DFT results

compound & theory & Frenkel energy [eV] \\
\hline
knock-on displacement of Cd in GaP at a strain of +0.8% & PBEsol & 4.46 \\